Computed values

Sc4HfNbCo6 (I4/mmm) was studied in SevenNet-0 (machine-learned potential), where its G_VRH equals 18.92 GPa, its polycrystalline Young's modulus (Hill) equals 54.10 GPa, its second-order elastic constant C11 equals 172.4 GPa, its second-order elastic constant C12 equals 107.2 GPa, its second-order elastic constant C13 equals 109.7 GPa and its second-order elastic constant C33 equals 157.6 GPa.
Within r2SCAN+SOC, Tl3VSe2S2 (Fmm2) is found to have a cell volume per atom of 28.5 A^3/atom.